Relaxed structures from a DFT study of interstitial Pd in Zn2SnO4 (P4122)

They can include metastable forms and reference structures, such as a clean host or a free molecule. Learned potentials proposed many of the starting structures, and made any amorphous part.

A periodic cell (O64PdSn16Zn32, charge +3, atomic moments summing to 1 μB), relaxed in r2SCAN with forces of up to 0.24 eV/Å left:
113
Lattice="6.133 6.133 -8.6148 6.133 -6.133 -8.6148 -6.133 6.133 -8.6148" pbc="T T T"
Zn 4.733 6.187 -23.67
O 4.592 3.241 -21.648
O 4.594 6.069 -21.629
O 7.661 3.205 -21.435
Zn 6.097 4.774 -21.408
O 2.948 4.592 -19.482
O 6.225 1.545 -19.393
O 6.199 4.543 -19.379
O 2.948 1.627 -19.323
O 9.063 1.558 -19.289
Sn 7.583 3.058 -19.306
O 2.942 7.711 -19.328
Zn 4.561 4.559 -18.278
O 1.534 0.219 -17.407
O 1.527 9.019 -17.358
O 7.716 0.043 -17.272
O 7.724 2.884 -17.275
O 1.612 2.988 -17.336
O 1.568 6.21 -17.29
Sn 3.095 7.537 -17.282
O 10.757 0.015 -17.155
O 4.558 0.06 -17.174
Zn 6.138 1.362 -17.221
Sn 9.228 1.403 -17.224
Sn 3.088 1.473 -17.245
O 4.59 2.921 -17.146
O 4.559 6.171 -17.116
Zn 0.642 10.89 -17.072
Zn 7.702 4.545 -16.147
Zn 1.567 4.595 -16.144
O 3.217 1.569 -15.167
O 9.355 1.573 -15.161
O 3.056 7.877 -15.18
Pd 1.596 9.301 -15.157
O -0.009 10.61 -15.204
Zn 4.756 0.029 -15.094
O -0.053 1.56 -15.145
O 6.083 1.559 -15.137
Sn -1.423 3.067 -15.079
Sn 4.709 3.052 -15.075
Zn -1.413 6.079 -15.095
Zn 4.776 6.072 -15.062
O 0.045 7.858 -15.087
O 6.06 -1.542 -15.029
O 9.338 -1.539 -15.011
O 6.087 4.545 -15.038
O -0.054 4.581 -15.008
O 3.219 4.558 -14.978
Zn 1.567 1.497 -14.017
Zn 7.692 1.562 -14.026
Zn 1.109 7.499 -13.459
O 4.557 -2.933 -13
O 4.57 -0.052 -13.018
O -1.586 3.197 -13.009
O 4.617 3.202 -12.988
Zn 6.154 4.755 -12.984
O 4.56 6.036 -12.966
O -1.525 6.099 -13.01
O 7.732 -2.905 -12.864
Sn 3.11 -1.425 -12.861
Zn 6.142 -1.361 -12.926
Sn 9.196 -1.407 -12.926
O 1.556 -0.12 -12.866
O 7.708 -0.04 -12.882
O 7.687 3.247 -12.88
Zn -0.028 4.616 -12.878
Sn 3.089 4.616 -12.913
Sn -3.046 4.72 -12.929
O 1.598 3.127 -12.827
O 1.533 5.893 -12.735
Zn 4.562 1.544 -11.86
Zn -1.534 1.555 -11.861
Zn 4.566 7.678 -11.853
Zn -1.576 7.71 -11.835
Sn 7.585 3.042 -10.856
O -3.212 4.551 -10.873
O 6.191 -4.513 -10.758
Sn 7.58 -3.028 -10.787
O 2.936 -1.6 -10.823
O 6.192 -1.539 -10.838
Zn 1.386 -0.026 -10.751
Zn 7.523 -0.007 -10.785
O 6.201 1.562 -10.767
Sn 1.409 3.005 -10.761
O 0.023 4.493 -10.786
O 2.895 4.495 -10.848
O 0.045 1.504 -10.7
O 2.93 1.532 -10.678
Zn 1.339 6.046 -10.679
O 6.251 4.57 -10.539
Zn 4.604 -1.574 -9.685
Zn 4.428 4.532 -9.704
Zn -1.596 4.556 -9.66
Zn 6.135 -4.599 -8.655
O 1.563 0.031 -8.654
Zn 6.104 1.325 -8.729
O 1.582 2.891 -8.682
Zn 0.002 1.351 -8.605
Sn 3.054 1.394 -8.617
O 4.563 -3.212 -8.533
O 4.583 0.049 -8.528
O -1.58 2.897 -8.519
O 4.553 2.888 -8.521
Zn 1.532 4.558 -7.555
O -0.094 1.523 -6.49
O 3.209 1.527 -6.527
Sn -1.386 3.066 -6.451
Sn 4.573 3.064 -6.466
O 3.215 -1.582 -6.375
O -2.992 4.473 -6.34
Zn 1.534 1.566 -5.367
O 1.559 -0.065 -4.264
Zn 1.398 0.092 -2.247

A periodic cell (O64PdSn16Zn32, charge +2, atomic moments summing to 2 μB), relaxed in r2SCAN with forces of up to 0.23 eV/Å left:
113
Lattice="6.133 6.133 -8.6148 6.133 -6.133 -8.6148 -6.133 6.133 -8.6148" pbc="T T T"
Zn 4.785 6.109 -23.685
O 4.554 3.203 -21.605
O 4.557 6.067 -21.579
Sn 3.072 4.68 -21.539
Zn 6.126 4.761 -21.526
O 7.7 3.188 -21.439
Zn 4.57 7.688 -20.452
O 2.917 4.556 -19.464
O 6.2 1.574 -19.362
Sn 7.579 3.069 -19.373
O 6.212 4.57 -19.426
O 2.91 1.581 -19.299
O 9.06 1.585 -19.274
O 2.919 7.723 -19.296
Zn 4.578 4.584 -18.323
Zn 6.096 1.386 -17.328
O 1.569 2.941 -17.318
O 7.703 2.897 -17.295
O 1.518 6.218 -17.305
O 1.52 9.043 -17.321
O 10.679 -0.003 -17.169
O 4.565 0.083 -17.193
O 7.633 0.071 -17.247
Sn 3.039 1.438 -17.234
Sn 9.181 1.368 -17.208
O 4.593 2.902 -17.183
O 4.53 6.187 -17.186
Sn 3.044 7.571 -17.226
Zn 0.005 7.544 -17.141
Zn 1.527 4.593 -16.167
Zn 1.532 10.702 -16.164
Zn 7.693 4.562 -16.14
Zn 4.744 -0.014 -15.163
O 3.218 1.598 -15.178
Sn 4.658 3.152 -15.158
O 3.177 7.726 -15.168
O -0.028 1.536 -15.106
O 9.375 1.53 -15.147
O 6.062 4.605 -15.058
Zn 4.736 6.165 -15.074
O -0.084 7.675 -15.096
Sn -1.438 9.191 -15.053
O 3.194 -1.564 -15.028
Sn -1.407 3.024 -15.025
O -0.085 4.568 -15.039
O 3.162 4.601 -15.017
Zn -1.394 6.121 -15.027
O -0.054 10.676 -15.006
O 5.994 1.599 -14.804
Zn 7.835 1.537 -14.001
Zn 1.594 1.558 -13.975
Zn 1.549 7.675 -13.986
O 4.57 3.324 -13.087
O 4.541 -2.93 -13.034
Sn 3.023 -1.485 -12.981
Zn 6.164 -1.482 -12.986
O 4.587 -0.118 -13.009
O -1.591 3.202 -12.983
O -1.583 6.062 -12.959
O 4.527 6.109 -12.989
O 1.582 -0.074 -12.857
O 7.687 -0.087 -12.878
Sn 3.041 4.714 -12.924
Zn -0.016 4.753 -12.907
Zn 6.101 4.82 -12.941
O 1.54 6.073 -12.862
O 7.692 -2.931 -12.825
O 1.572 3.209 -12.831
O 7.702 3.186 -12.831
Zn 5.478 1.681 -12.749
Zn -1.572 7.683 -11.845
Zn 4.555 7.698 -11.847
O 2.997 -1.568 -10.86
Pd 4.49 0.262 -10.859
O 6.246 1.554 -10.916
O -3.207 4.579 -10.852
Sn 7.558 -3.064 -10.76
O 6.153 -1.53 -10.805
Zn 1.318 0.027 -10.752
Zn 7.618 -0.008 -10.769
Sn 1.421 3.081 -10.761
Sn 7.596 3.107 -10.752
O 0.052 4.579 -10.819
O 2.914 4.559 -10.845
O 6.187 4.558 -10.831
Zn 1.371 6.129 -10.776
O 6.168 -4.544 -10.706
O 0.028 1.591 -10.7
O 2.812 1.533 -10.582
Zn 4.567 4.518 -9.701
Zn -1.557 4.575 -9.703
Zn 4.616 -1.824 -9.54
O 1.537 2.953 -8.678
O -4.572 6.179 -8.679
Zn 6.12 -4.824 -8.603
O 1.525 0.049 -8.624
O 4.536 0.069 -8.631
Zn -0.041 1.371 -8.622
O 4.574 -3.335 -8.461
Sn 2.974 1.461 -8.518
O -1.618 2.934 -8.546
O 4.551 2.875 -8.511
Zn 1.549 4.574 -7.527
O 3.201 1.548 -6.488
O -0.07 1.581 -6.524
Sn -1.451 3.065 -6.493
O 3.221 -1.605 -6.382
O 3.197 4.533 -6.372
O -0.084 4.573 -6.43
Zn 1.521 1.55 -5.365
Sn 3.051 -1.436 -4.313
O 1.549 -0.066 -4.251
Zn 1.354 0.013 -2.163

A periodic cell (O64PdSn16Zn32, charge +1, atomic moments summing to 1 μB), relaxed in r2SCAN with forces of up to 0.17 eV/Å left:
113
Lattice="6.133 6.133 -8.6148 6.133 -6.133 -8.6148 -6.133 6.133 -8.6148" pbc="T T T"
O 4.442 3.144 -21.643
O 4.135 6.34 -21.648
O 7.805 3.158 -21.453
Zn 6.116 4.125 -21.534
O 2.926 4.544 -19.483
O 6.219 4.517 -19.487
O 6.22 1.575 -19.365
Sn 7.642 3.04 -19.356
O 2.925 1.559 -19.317
O 9.1 1.561 -19.304
O 2.834 7.715 -19.262
Zn 4.574 4.574 -18.325
O 1.575 0.057 -17.272
Sn 3.093 1.424 -17.264
O 1.597 2.911 -17.305
O 7.733 2.929 -17.314
O 1.534 6.186 -17.279
O 1.533 9.063 -17.296
O 10.7 0.042 -17.179
O 4.588 0.055 -17.201
Zn 0.007 1.366 -17.235
Zn 6.147 1.374 -17.242
Sn 9.209 1.425 -17.242
O 4.587 2.93 -17.183
O 4.541 6.195 -17.208
Sn 3.025 7.563 -17.215
Zn 1.552 4.569 -16.163
Zn 1.535 10.706 -16.145
O 3.289 1.584 -15.22
O 6.108 1.582 -15.158
O 9.322 1.591 -15.196
O 3.192 7.697 -15.163
Zn 10.773 -0.055 -15.141
Zn 4.803 0.01 -15.085
O -0.048 1.554 -15.132
Sn -1.449 3.058 -15.08
Sn 4.743 3.085 -15.108
Zn -1.392 6.107 -15.084
Zn 4.748 6.133 -15.102
O -0.102 7.701 -15.117
O 3.189 -1.586 -14.999
O -0.064 4.547 -15.031
O 3.208 4.546 -15.009
O 6.088 4.593 -15.033
O -0.114 10.65 -14.991
Zn 1.711 1.794 -14.153
Zn 7.7 1.537 -13.983
Zn 1.551 7.638 -14.041
O 4.571 -2.944 -13.029
O 4.655 -0.081 -13.003
Pd 0 0.356 -12.951
O -1.586 3.25 -13.012
O 4.55 3.203 -13.035
O -1.578 6.063 -12.986
O 4.572 6.08 -12.999
Sn 3.137 -1.421 -12.936
Zn 6.127 -1.44 -12.929
Sn 9.11 -1.435 -12.934
O 7.604 -0.08 -12.865
O 1.574 3.256 -12.851
Sn 3.081 4.713 -12.934
Zn -0.001 4.768 -12.93
Zn 6.124 4.75 -12.929
O 1.568 6.076 -12.874
O 7.677 -2.951 -12.829
O 1.998 0.231 -12.846
O 7.7 3.198 -12.83
Zn 4.549 1.537 -11.888
Zn -1.568 7.625 -11.822
Zn -1.721 1.773 -11.72
O 2.951 -1.581 -10.864
O -3.223 4.543 -10.855
O 2.919 4.56 -10.865
Sn 7.566 -3.076 -10.753
O 6.193 -1.586 -10.806
Zn 7.457 0.007 -10.781
Sn 1.439 3.059 -10.783
Sn 7.507 3.08 -10.754
O 0.05 4.548 -10.829
O 6.163 4.588 -10.829
Zn 1.373 6.114 -10.779
O 6.194 -4.575 -10.706
Zn 1.448 -0.044 -10.729
O 0.039 1.55 -10.732
O 2.932 1.594 -10.672
O 6.144 1.574 -10.71
Zn 4.6 -1.569 -9.671
Zn -1.57 4.569 -9.699
Zn 4.549 4.568 -9.712
O 1.547 0.041 -8.685
O 1.546 2.908 -8.717
O 1.575 6.189 -8.695
O 4.546 0.052 -8.557
Zn -0.019 1.374 -8.619
Sn 3.043 1.42 -8.627
Zn 6.109 1.372 -8.62
O -1.61 2.913 -8.555
O 4.519 2.924 -8.552
O 4.571 -3.223 -8.534
Zn 1.522 4.562 -7.587
Zn 1.572 -1.561 -7.534
O 3.154 1.551 -6.561
O -0.079 1.563 -6.538
Sn 4.612 3.031 -6.511
Sn -1.451 3.064 -6.489
O 3.201 -1.579 -6.383
O 3.161 4.538 -6.389
O -0.069 4.55 -6.446
Zn 1.514 1.549 -5.384
Sn 3.039 -1.429 -4.315
O 1.549 -0.058 -4.253
Zn -1.529 1.553 -3.251
Zn 1.367 -0.005 -2.15

A periodic cell (O64PdSn16Zn32, charge +1, atomic moments summing to 1 μB), relaxed in r2SCAN with forces of up to 0.22 eV/Å left:
113
Lattice="6.133 6.133 -8.6148 6.133 -6.133 -8.6148 -6.133 6.133 -8.6148" pbc="T T T"
Zn 4.763 6.136 -23.685
O 6.087 4.574 -23.635
O 4.545 3.238 -21.633
O 4.572 6.08 -21.595
Sn 3.064 4.721 -21.524
Zn 6.139 4.771 -21.532
O 7.722 3.209 -21.438
O 2.926 4.545 -19.458
O 6.2 4.634 -19.436
O 8.979 1.532 -19.27
O 2.829 1.569 -19.27
Sn 7.548 3.132 -19.322
O 2.95 7.716 -19.321
O 5.918 1.859 -19.193
Zn 4.581 4.563 -18.303
O 1.559 0.066 -17.271
O 1.562 2.939 -17.29
O 7.709 2.947 -17.276
O 1.599 6.212 -17.275
Sn 3.114 7.574 -17.27
O 1.619 9.071 -17.31
O 4.56 0.06 -17.178
O 10.666 0.075 -17.177
Sn 3.055 1.448 -17.209
Zn 6.103 1.398 -17.197
Sn 9.201 1.489 -17.18
O 4.599 6.192 -17.189
Zn 0.023 7.524 -17.244
O 7.697 0.096 -17.104
O 4.533 2.937 -17.123
Zn 1.585 4.603 -16.125
O -0.068 7.737 -15.171
O 3.287 7.724 -15.212
Zn 4.748 0 -15.072
O -0.067 1.565 -15.131
O 3.222 1.555 -15.145
O 6.087 1.556 -15.116
O 9.341 1.598 -15.126
Sn -1.447 3.066 -15.081
Sn 4.733 3.055 -15.075
O -0.083 4.54 -15.061
Zn -1.339 6.138 -15.069
Zn 4.784 6.126 -15.091
Sn -1.439 9.231 -15.085
O 3.216 -1.592 -14.985
O 6.084 -1.553 -15.003
O 9.346 -1.554 -14.982
O 3.277 4.516 -15.041
O 6.099 4.569 -14.999
Zn 1.635 7.851 -14.242
Zn 1.567 1.51 -14.032
Zn 7.688 1.576 -13.974
O 1.628 5.917 -13.488
O 4.558 -2.938 -13.005
O 4.575 -0.063 -12.97
O -1.553 3.209 -12.998
O 4.589 3.192 -13.006
Zn 0.046 4.531 -12.985
Sn 3.113 4.66 -12.981
O -1.538 6.098 -12.952
O 4.567 6.073 -12.964
Sn 3.085 -1.439 -12.912
Zn 6.139 -1.366 -12.915
O 1.586 -0.068 -12.864
O 7.701 -0.043 -12.854
Sn -3.047 4.708 -12.913
Zn 6.152 4.768 -12.92
O 7.715 -2.917 -12.814
O 1.618 3.159 -12.843
O 7.734 3.223 -12.824
Pd 0.557 6.935 -12.146
Zn -1.834 7.808 -11.877
Zn -1.544 1.545 -11.849
Zn 4.614 1.553 -11.848
Zn 4.547 7.693 -11.84
O 2.986 4.505 -10.89
O 2.947 -1.588 -10.836
O 6.182 -1.526 -10.816
Zn 1.412 -0.005 -10.758
Zn 7.524 0.017 -10.755
Sn 1.476 2.977 -10.79
Sn 7.597 3.079 -10.759
O 0.131 4.521 -10.81
O -3.172 4.566 -10.85
O 6.219 4.579 -10.822
O 6.146 -4.547 -10.699
Sn 7.52 -3.042 -10.736
O 0.069 1.54 -10.72
O 2.966 1.54 -10.68
O 6.214 1.588 -10.705
Zn 1.629 5.823 -10.347
Zn 4.582 -1.529 -9.672
Zn -1.536 4.575 -9.689
Zn 4.638 4.583 -9.674
O 1.591 0.068 -8.657
O 1.612 2.942 -8.713
Zn 6.129 -4.758 -8.61
Zn 0.023 1.375 -8.611
Sn 3.088 1.439 -8.6
O 4.545 -3.19 -8.533
O 4.587 0.076 -8.544
O -1.529 2.935 -8.544
O 4.558 2.95 -8.536
Zn 1.571 -1.525 -7.503
Zn 1.573 4.52 -7.464
Zn -4.557 4.586 -7.538
O -0.03 1.57 -6.517
O 3.219 1.597 -6.532
Sn -1.396 3.076 -6.468
O 3.22 -1.555 -6.358
Zn 1.565 1.575 -5.374
O 1.593 -0.043 -4.244
Zn 1.353 0.023 -2.147

A periodic cell (O64PdSn16Zn32), relaxed in r2SCAN with forces of up to 0.16 eV/Å left:
113
Lattice="6.133 6.133 -8.6148 6.133 -6.133 -8.6148 -6.133 6.133 -8.6148" pbc="T T T"
Zn 4.696 6.137 -23.712
O 4.419 3.192 -21.616
O 4.438 6.169 -21.596
Zn 6.017 5.216 -21.181
O 2.908 4.571 -19.462
Sn 7.58 3.043 -19.358
O 2.909 1.603 -19.307
O 6.175 1.572 -19.329
O 6.214 4.569 -19.347
O 2.903 7.706 -19.3
O 9.063 1.546 -19.244
Zn 4.533 4.571 -18.279
O 1.571 0.114 -17.333
O 7.671 0.065 -17.275
O 1.563 2.941 -17.308
O 7.691 2.935 -17.295
O 1.556 6.196 -17.264
O 1.587 9.05 -17.334
O 4.552 0.082 -17.2
O 10.661 0.094 -17.206
Zn 6.119 1.382 -17.232
Sn 9.171 1.442 -17.208
Sn 3.068 1.473 -17.247
O 4.554 6.189 -17.177
Sn 3.061 7.566 -17.235
O 4.555 2.943 -17.134
Zn 1.542 4.571 -16.143
Zn 7.671 4.565 -16.122
O -0.234 10.759 -15.554
O 3.195 1.591 -15.172
O -0.139 7.607 -15.18
O 3.22 7.695 -15.173
Zn 4.789 0.002 -15.09
O -0.077 1.548 -15.111
O 6.062 1.577 -15.129
O 9.312 1.58 -15.144
Sn -1.449 3.052 -15.059
Sn 4.683 3.072 -15.06
Zn -1.436 6.086 -15.087
Zn 4.731 6.132 -15.064
Sn -1.51 9.179 -15.076
O 6.103 -1.563 -15.028
O 9.296 -1.562 -14.989
O 3.323 -1.51 -15.037
O -0.072 4.547 -15.01
O 3.186 4.555 -14.969
O 6.053 4.571 -15.001
Zn 1.556 7.456 -14.099
Pd 0.882 9.878 -14.124
Zn 1.565 1.589 -14.012
Zn 7.668 1.56 -13.986
O 4.622 -2.886 -13.012
O 4.578 -0.033 -12.963
O -1.592 3.223 -12.994
O 4.553 3.196 -12.992
O -1.587 6.071 -12.964
O 4.535 6.073 -12.959
Sn 3.093 -1.407 -12.916
Zn 6.119 -1.372 -12.916
Sn 9.138 -1.44 -12.928
O 7.664 -0.049 -12.854
Zn -0.029 4.734 -12.906
Sn 3.066 4.665 -12.887
Zn 6.11 4.764 -12.904
O 7.657 -2.922 -12.824
O 1.644 0.067 -12.755
O 1.566 3.195 -12.821
O 7.696 3.207 -12.833
O 1.543 6.003 -12.846
O 1.969 8.994 -12.692
Zn 4.522 7.722 -11.856
Zn -1.601 1.647 -11.797
Zn 4.561 1.561 -11.821
Zn -1.581 7.7 -11.849
Sn 7.537 -3.06 -10.759
O 2.919 -1.565 -10.837
O 6.175 -1.554 -10.797
Zn 7.493 -0.001 -10.751
Sn 1.418 3.05 -10.761
Sn 7.544 3.067 -10.773
O 2.915 4.536 -10.824
O -3.222 4.553 -10.842
O 0.047 4.554 -10.811
O 6.169 4.566 -10.803
Zn 1.37 6.127 -10.752
O 6.156 -4.552 -10.717
Zn 1.497 0.002 -10.663
O 0.048 1.531 -10.718
O 2.925 1.581 -10.654
O 6.177 1.566 -10.697
Zn 4.564 -1.578 -9.673
Zn -1.567 4.586 -9.689
Zn 4.564 4.565 -9.634
O 1.538 2.914 -8.696
Zn 6.105 -4.756 -8.614
O 4.517 0.035 -8.563
O 1.545 0.055 -8.621
Zn -0.021 1.372 -8.613
Sn 3.035 1.431 -8.588
Zn 6.089 1.362 -8.623
O 4.54 -3.204 -8.504
O -1.583 2.927 -8.538
O 4.488 2.886 -8.537
Zn -4.438 4.619 -7.714
Zn 1.542 4.573 -7.562
O -0.071 1.551 -6.51
O 3.147 1.57 -6.527
Sn -1.408 3.074 -6.462
O 3.187 -1.586 -6.359
Zn 1.524 1.568 -5.357
Sn 3.044 -1.427 -4.293
O 1.542 -0.057 -4.24
Zn 1.339 0.021 -2.165

A periodic cell (O64PdSn16Zn32), relaxed in r2SCAN with forces of up to 0.21 eV/Å left:
113
Lattice="6.133 6.133 -8.6148 6.133 -6.133 -8.6148 -6.133 6.133 -8.6148" pbc="T T T"
Zn 4.781 6.138 -23.688
O 6.097 4.569 -23.624
O 4.571 3.212 -21.603
O 4.571 6.083 -21.581
Sn 3.073 4.699 -21.529
Zn 6.136 4.769 -21.533
O 7.696 3.199 -21.439
Zn 4.561 7.695 -20.456
O 2.921 4.59 -19.46
O 6.223 1.603 -19.357
Sn 7.576 3.086 -19.381
O 6.204 4.59 -19.439
O 2.891 1.621 -19.33
O 9.095 1.623 -19.312
O 2.898 7.707 -19.32
Zn 4.574 4.595 -18.344
O 1.584 0.065 -17.276
O 7.788 0.101 -17.332
Sn 3.068 1.455 -17.269
Sn 9.251 1.479 -17.251
O 1.582 2.939 -17.306
O 7.716 2.951 -17.308
O 1.533 6.187 -17.292
O 1.573 9.064 -17.33
O 10.729 0.075 -17.175
Zn 0.024 1.383 -17.223
Zn 6.16 1.499 -17.234
O 4.553 2.958 -17.161
O 4.542 6.159 -17.178
Sn 3.045 7.533 -17.239
Zn 1.534 4.58 -16.156
Zn 1.561 10.702 -16.153
O 3.183 1.647 -15.183
O 9.343 1.592 -15.17
O 3.193 7.734 -15.167
O -0.058 1.577 -15.126
O 6.059 1.691 -15.097
Sn -1.439 3.073 -15.069
Sn 4.69 3.189 -15.122
Zn -1.385 6.148 -15.072
Zn 4.724 6.191 -15.062
O -0.046 7.69 -15.127
O 9.437 -1.545 -14.977
O -0.067 4.575 -15.009
O 3.181 4.612 -14.995
O 6.079 4.646 -15.03
Sn -1.4 9.195 -15.049
O 3.13 -1.587 -14.924
Zn 4.586 0.345 -14.649
Zn 1.529 1.569 -13.981
Zn 7.707 1.572 -14.002
Zn 1.572 7.7 -13.995
O 4.556 -2.916 -13.024
O -1.603 3.216 -13.005
O 4.542 3.225 -13.038
O -1.581 6.079 -12.974
O 4.56 6.086 -12.969
Sn 3.044 -1.474 -12.886
Zn 6.149 -1.41 -12.901
O 1.584 -0.047 -12.86
O 7.704 -0.049 -12.877
O 7.688 3.222 -12.858
Sn 3.062 4.716 -12.913
Zn -0.002 4.773 -12.93
Zn 6.131 4.782 -12.926
O 1.568 6.088 -12.86
O 7.758 -2.938 -12.796
O 4.557 -0.075 -12.795
O 1.594 3.209 -12.85
Zn 4.564 1.648 -11.792
Zn -1.564 7.687 -11.817
O -3.253 4.556 -10.898
O 0.082 4.557 -10.874
O 2.941 4.556 -10.851
Sn 7.564 -3.045 -10.758
O 2.922 -1.568 -10.829
O 6.187 -1.556 -10.816
Zn 1.385 0.02 -10.77
Zn 7.496 0.014 -10.791
Sn 1.447 3.064 -10.785
Sn 7.551 3.075 -10.786
O 6.188 4.585 -10.831
Zn 1.368 6.157 -10.768
O 6.187 -4.55 -10.703
O 0.061 1.575 -10.73
O 2.933 1.584 -10.682
O 6.182 1.582 -10.711
Zn -1.602 4.424 -9.883
Zn 4.575 -1.532 -9.687
Zn 4.586 4.591 -9.687
O -1.582 6.332 -9.115
O 1.567 0.079 -8.676
O 1.607 2.933 -8.726
O 4.565 0.079 -8.554
Zn -0.023 1.358 -8.625
Sn 3.068 1.449 -8.607
Zn 6.129 1.403 -8.615
O -1.605 2.821 -8.618
O 4.581 -3.173 -8.525
O 4.561 2.945 -8.515
Pd -0.568 5.251 -7.745
Zn 1.82 4.555 -7.606
Zn 1.56 -1.527 -7.547
O -0.092 1.552 -6.54
O 3.201 1.605 -6.539
Sn -1.435 3.099 -6.501
O 3.205 -1.56 -6.396
O 0.318 4.247 -6.222
Zn 1.517 1.615 -5.405
Sn 3.036 -1.413 -4.341
O 1.553 -0.027 -4.274
Zn -1.541 1.579 -3.242
Zn 1.377 0.028 -2.168

A periodic cell (O64PdSn16Zn32, charge +2, atomic moments summing to 2 μB), relaxed in r2SCAN with forces of up to 0.20 eV/Å left:
113
Lattice="6.133 6.133 -8.6148 6.133 -6.133 -8.6148 -6.133 6.133 -8.6148" pbc="T T T"
Zn 4.723 6.139 -23.69
O 4.559 3.279 -21.617
Zn 6.123 4.814 -21.593
O 4.531 6.066 -21.587
O 7.693 3.253 -21.445
Zn 4.557 7.673 -20.44
O 6.226 1.624 -19.468
O 2.841 4.541 -19.516
Pd 4.473 3.076 -19.39
Sn 7.694 3.073 -19.39
O 9.082 1.548 -19.314
O 2.84 1.614 -19.262
O 6.226 4.524 -19.314
O 2.896 7.724 -19.296
Zn 5.356 4.729 -17.547
O 1.519 2.925 -17.308
O 7.694 2.899 -17.336
O 1.498 9.052 -17.303
O 10.67 0.035 -17.17
O 4.532 0.088 -17.193
Zn 6.124 1.34 -17.191
Sn 2.98 1.408 -17.2
Sn 9.19 1.41 -17.229
O 4.561 2.876 -17.165
O 1.522 6.238 -17.25
Sn 3.023 7.619 -17.227
O 4.576 6.356 -17.099
Zn 1.541 4.572 -16.182
Zn 1.529 10.702 -16.161
O 5.975 4.573 -15.391
O 3.167 1.588 -15.153
O 9.304 1.56 -15.167
O 3.202 7.757 -15.159
Zn 4.724 0.016 -15.09
O -0.08 1.537 -15.136
O 6.044 1.584 -15.125
Sn -1.45 3.032 -15.08
Sn 4.652 3.053 -15.051
Zn -1.372 6.075 -15.132
Sn -1.48 9.233 -15.117
O 9.299 -1.568 -15.013
O 3.171 -1.54 -14.999
O 6.052 -1.516 -15.03
O -0.065 4.521 -15.043
O 3.183 4.556 -15.004
Zn 4.766 6.208 -15.029
O -0.091 10.702 -15.041
O -0.162 7.711 -14.773
Zn 1.517 1.565 -14.002
Zn 7.663 1.58 -14.002
Zn 1.659 7.728 -13.999
O -1.557 5.93 -13.062
O 4.519 -2.894 -13.016
Sn 9.111 -1.388 -12.963
O 4.536 -0.012 -12.995
O -1.627 3.158 -13.017
O 4.576 3.26 -13.013
O 4.557 6.077 -13.006
O 7.65 -2.902 -12.859
Sn 3.057 -1.388 -12.939
Zn 6.092 -1.339 -12.924
O 7.645 -0.014 -12.867
O 7.631 3.232 -12.862
Zn -0.006 4.63 -12.95
Sn 3.037 4.718 -12.945
O 1.531 6.093 -12.869
O 1.532 -0.042 -12.845
O 1.576 3.204 -12.845
Zn 6.088 4.766 -12.847
Zn -0.782 7.56 -12.618
Zn 4.558 1.586 -11.853
O 2.947 -1.531 -10.854
O -3.24 4.563 -10.869
O 2.927 4.557 -10.875
Sn 7.468 -3.055 -10.776
O 6.148 -1.522 -10.823
Zn 1.398 0.045 -10.781
Zn 7.506 0.015 -10.759
Sn 1.433 3.075 -10.774
Sn 7.543 3.076 -10.775
O 0.056 4.573 -10.841
O 6.176 4.577 -10.805
Zn 1.4 6.1 -10.768
O 6.146 -4.587 -10.729
O 0.057 1.576 -10.709
O 2.925 1.591 -10.675
O 6.173 1.577 -10.747
Zn 4.575 -1.551 -9.669
Zn -1.579 4.617 -9.728
Zn 4.562 4.574 -9.7
O 1.531 0.058 -8.68
Zn 6.086 1.385 -8.704
O 1.575 2.949 -8.704
O -4.623 6.167 -8.683
O 1.532 6.196 -8.705
Zn 6.092 -4.768 -8.627
Sn 3.035 1.438 -8.606
Zn -0.005 1.521 -8.601
O 4.52 -3.213 -8.539
O 4.554 0.077 -8.541
O 4.576 2.896 -8.541
O -1.627 2.996 -8.537
Zn 1.663 -1.579 -7.552
Zn 1.515 4.589 -7.551
O -0.062 1.631 -6.506
O 3.185 1.597 -6.548
Sn -1.449 3.119 -6.473
O 3.202 -1.606 -6.389
Zn 1.546 1.584 -5.368
Sn 3.023 -1.467 -4.322
O 1.523 -0.083 -4.302
Zn -1.558 1.58 -3.274
Zn 1.371 0.009 -2.179
